Computed values

Q: What does DFT (r2SCAN) give for the Al 2p level in NiAs-type AlAs (reference: aluminium, in space group 225)?
A: The binding energy from the Fermi level is 73.15 eV, the binding energy shift is 0.45 eV, the initial state part of the shift is 0.44 eV and the screening part of the shift is 0.02 eV.

Task: estimate the r2SCAN+rVV10 result for Ag<sub>2</sub>MgSnSe<sub>4</sub> (I-4).
Answer: rms displacement at 298 K (Se, c) 0.160 Å and rms displacement at 298 K (Se, perpendicular to c) 0.146 Å